Computed values

[hybrid DFT (HSE06)] BaSn2Cl6 (space group C2/m): calculated smallest direct band-gap energy Eg,dir = 4.00 eV, calculated band gap with SOC = 3.92 eV, calculated minimum vertical band gap in the presence of SOC = 3.94 eV
[r2SCAN+rVV10] La3CBi (space group Pm-3m): interband imaginary permittivity ε″ at 0.5 eV = 4.5, interband imaginary permittivity ε″ at 0.75 eV = 35, interband imaginary permittivity ε″ at 1 eV = 27, interband imaginary permittivity ε″ at 1.25 eV = 13, interband imaginary permittivity ε″ at 1.5 eV = 7.7, interband imaginary permittivity ε″ at 2 eV = 5.6